DFT results

w-ZnSe with a 180° domain wall on (31-40), an IDB* broken by a kink at every 3.5 cells, which steps forward by shifting these kinks along, with both directions across the polar axis strained by +3%; r²SCAN+rVV10 (remark: this method missed its lab check); expansion perpendicular to the domain wall 10 pm
w-MgS with a 180° domain wall on (10-10), IDB* wall with zigzag geometry; r²SCAN+rVV10 (remark: this method missed its lab check); expansion perpendicular to the domain wall 7 pm
w-BN with a 180° domain wall on (31-40), an IDB* broken by a kink at every 3.5 cells, which steps forward by shifting these kinks along, with both directions across the polar axis strained by -2%; r²SCAN+rVV10 (remark: this method missed its lab check); expansion perpendicular to the domain wall 2 pm
w-GaN with a 180° domain wall on (31-40), an IDB* broken by a kink at every 3.5 cells, which steps forward by shifting these kinks along, with both directions across the polar axis strained by +4%; r²SCAN+rVV10 (remark: this method missed its lab check); expansion perpendicular to the domain wall 6 pm
w-SiC with a 180° domain wall on (10-10), zigzag 180° wall with IDB* atomic structure, +2% biaxial strain ⊥ Ps; r²SCAN+rVV10 (remark: this method missed its lab check); expansion perpendicular to the domain wall 3 pm
w-ZnS with a 180° domain wall on (31-40), IDB* domain wall, kink-to-kink distance 3½ cells, elementary step carried by the kinks already present; r²SCAN+rVV10 (remark: this method missed its lab check); expansion perpendicular to the domain wall 9 pm
w-CuBr with a 180° domain wall on (10-10), IDB* wall with zigzag geometry; r²SCAN+rVV10 (remark: this method missed its lab check); expansion perpendicular to the domain wall -22 pm
the 180° domain wall on (11-20) in wurtzite AlN, the armchair inversion boundary, at -3% biaxial strain across the polar axis; r²SCAN+rVV10 (remark: this method missed its lab check); expansion perpendicular to the domain wall 3 pm